DFT results

Calculations on the (11-20) facet of trigonal SnAuNiSb (#156) (t<sub>film</sub> = 8.2 Å) with r2SCAN meta-GGA yield a mean nearest-neighbour distance of 2.572 Å, a film thickness (nucleus to nucleus) of 6.324 Å and a shortest interatomic distance of 2.492 Å. Calculations on the (110) facet of monoclinic Hf<sub>2</sub>Se<sub>3</sub> (#11) (t<sub>film</sub> = 12.7 Å) with HISS (remark: doubtful: it includes the strain energy of another functional's geometry) yield a surface energy of 1.32 J/m2. With DFT-LDA, we obtain for Mn substituting for Ir (11-fold site) in Ir3Si2 (P-3m1) (1 in 18) a mean density of states in a window of roughly ±0.4 eV centred on E<sub>F</sub> of 0.267 states/eV per atom, a spin polarization P close to the Fermi level of -23.89 %, a net spin magnetisation per cell of 2.616 μ_B and a maximum local spin moment of 2.531 μ_B. With LAK, we obtain for Ni6TiGe4 (P-6m2) a theoretical bandgap energy of 0.00 eV. With r2SCAN+D3(BJ), we obtain for a phosphorus dopant on a germanium site in thortveitite-type scandium pyrogermanate (sublattice concentration 1/6) a net spin magnetisation per cell of 1 μ_B and a maximum local spin moment of 0.189 μ_B. With DFT (PBEsol), we obtain for the neutral helium interstitial in tetragonal AgPd<sub>3</sub>Ti<sub>2</sub> (#123) (24 atoms/cell) a mean density of states in a window of roughly ±0.4 eV centred on E<sub>F</sub> of 0.935 states/eV per atom. With r2SCAN meta-GGA, we obtain for the (010) surface of Ga5Ge (Cmmm) (11.9 Å film) a mean nearest-neighbour distance of 2.761 Å, a film thickness (nucleus to nucleus) of 10.14 Å and a shortest interatomic distance of 2.740 Å. With DFT-LDA, we obtain for a neutral missing antimony atom (next to 1 Co and 3 Fe) in rhombohedral CoFeTi<sub>2</sub>Sb<sub>2</sub> (#160) (24 atoms/cell) (remark: doubtful) a spin polarization P close to the Fermi level of -39.74 %, a net spin magnetisation per cell of 3.096 μ_B and a maximum local spin moment of 1.802 μ_B. With HSE06 hybrid DFT, we obtain for the (100) surface of Pb5S2Se3 (Immm) (8.5 Å film) a theoretical bandgap energy of 1.72 eV. Calculations on a neutral missing iron atom (site 2 of 3) in orthorhombic AlFeSc (#38) (36 atoms/cell) with r2SCAN meta-GGA yield a mean outward relaxation of the nearest neighbours around the defect of 0.031 Å and a maximum host-atom displacement of 0.077 Å. With r2SCAN meta-GGA, we obtain for YScN2 (R-3m) an atomic volume of 13.0 Å^3/atom. Calculations on orthorhombic CuLiNaAs (#40) with PBEsol+U yield an atomic volume of 18.2 Å^3/atom. Calculations on hexagonal Zn<sub>3</sub>Ir<sub>2</sub>NiLa<sub>3</sub> (#189) with HSE06 hybrid DFT (remark: doubtful: it includes the strain energy of another functional's geometry) yield a heat of formation of -0.60 eV per atom. With BEEF-vdW, we obtain for the (110) facet of monoclinic Ga<sub>2</sub>Au<sub>8</sub>Sb (#12) (t<sub>film</sub> = 3.7 Å) a workfunction of 4.93 eV. Calculations on trigonal W<sub>2</sub>TaTi<sub>2</sub>N<sub>5</sub> (#156) with r2SCAN+SOC yield a mean density of states in a window of roughly ±0.4 eV centred on E<sub>F</sub> of 0.417 states/eV per atom. With r2SCAN+SOC, we obtain for Ru substituting for Ta in TaNbV2N4 (P-6m2) (1 in 4) a mean density of states in a window of roughly ±0.4 eV centred on E<sub>F</sub> of 0.342 states/eV per atom. With GFN1-xTB (tight binding), we obtain for a chlorine dopant on a sulfur site (site 2 of 5) in monoclinic W<sub>2</sub>Nb<sub>2</sub>S<sub>5</sub>Se<sub>3</sub> (#6) (sublattice concentration 1/10) a mean density of states in a window of roughly ±0.4 eV centred on E<sub>F</sub> of 0.714 states/eV per atom. With DFT-LDA, we obtain for a neutral missing phosphorus atom (site 4 of 5) in rhombohedral In<sub>7</sub>P<sub>5</sub>Sb<sub>2</sub> (#160) (42 atoms/cell) a theoretical electronic gap between occupied and empty levels of 0.000 eV. Calculations on a cobalt dopant on a silicon site in hexagonal pentaniobium trisilicide (#193) (sublattice concentration 1/12) with r2SCAN meta-GGA yield a mean density of states in a window of roughly ±0.4 eV centred on E<sub>F</sub> of 0.658 states/eV per atom. With r2SCAN meta-GGA, we obtain for AgPb4 (Ccce) a mean density of states in a window of roughly ±0.4 eV centred on E<sub>F</sub> of 0.458 states/eV per atom. With BEEF-vdW, we obtain for a cobalt dopant on a copper site in rhombohedral Sn<sub>4</sub>Cu<sub>2</sub>Ni (#166) (sublattice concentration 1/8) (remark: doubtful: it includes the strain energy of another functional's geometry) a ΔE<sub>sub</sub> of -0.09 eV. Calculations on a free-standing 2D crystal of monoclinic W<sub>2</sub>S<sub>3</sub>Te (#12) (thickness 1 layer) with DFT-LDA (remark: doubtful) yield an EA of 4.41 eV. Calculations on a neutral missing zinc atom in orthorhombic ZnHgCd<sub>2</sub>Te<sub>4</sub> (#25) (32-atom supercell, elemental reference states) with HSE06 hybrid DFT (remark: doubtful: it includes the strain energy of another functional's geometry) yield a ΔE<sub>f</sub> of 2.90 eV. With WC, we obtain for the (010) surface of Pb3SSe2 (P21/m) (8.5 Å film) (remark: doubtful: it includes the strain energy of another functional's geometry) a surface energy of 0.40 J/m2. With DFT (PBEsol), we obtain for the (11-20) facet of rhombohedral Zr<sub>4</sub>Hf<sub>2</sub>Sc (#166) (t<sub>film</sub> = 4.8 Å) a theoretical bandgap energy of 0.00 eV. With DFT-LDA, we obtain for the (110) surface of Ag4Zn2Ga5 (C2/m) (8.7 Å film) a mean density of states in a window of roughly ±0.2 eV centred on E<sub>F</sub> of 0.284 states/eV per atom. With MS-B86bl, we obtain for tetragonal Fe<sub>4</sub>Mo (#87) (remark: doubtful: it includes the strain energy of another functional's geometry) a heat of formation of 0.02 eV per atom. With DFT (PBEsol), we obtain for the (311) facet of cubic chromium (#229) (t<sub>film</sub> = 3.8 Å) (remark: doubtful) a surface energy of 3.61 J/m2. Measurements on Cr (bcc, Im-3m) find a mean surface energy of 2.2 J/m². Calculations on a sheet of Ni5AsTe2 (I4/mmm) (2 layers) with rVV10 yield a mean density of states in a window of roughly ±0.2 eV centred on E<sub>F</sub> of 0.841 states/eV per atom. With r2SCAN+rVV10, we obtain for a neutral missing hafnium atom (next to 2 B and 4 C) in cubic Hf<sub>4</sub>BC<sub>3</sub> (#221) (32-atom supercell, elemental reference states) (remark: doubtful: it includes the strain energy of another functional's geometry) a ΔE<sub>f</sub> of 9.23 eV. Calculations on a lithium dopant on an iron site (site 2 of 2) in 6H-FeBaO<sub>3</sub> (#194) (sublattice concentration 1/6) with HSEsol yield a mean density of states in a window of roughly ±0.4 eV centred on E<sub>F</sub> of 0.004 states/eV per atom, a net spin magnetisation per cell of 17 μ_B and a maximum local spin moment of 3.922 μ_B. Calculations on an iodine dopant on a selenium site in orthorhombic Ga<sub>2</sub>SrSe<sub>2</sub>Te<sub>2</sub> (#66) (sublattice concentration 1/8) with HSE06 hybrid DFT (remark: doubtful: it includes the strain energy of another functional's geometry) yield a ΔE<sub>sub</sub> of 1.32 eV.